First-principles data

- Zn3S2Se (P3m1), +1.5% biaxial strain in the (0001) plane: PBE0@PBE calculated smallest direct gap 3.389 eV